DFT results

At the r2SCAN+rVV10 level, TlPbCuBr4 (P2_1/m) shows a Cu NQCC (absolute value) of 6.14 MHz and a highest nuclear quadrupole resonance frequency of copper of 3.29 MHz.
At the DFT-r2SCAN level, La2Mg16Ru (R3m) shows a N(EF) of 0.45 per eV per atom.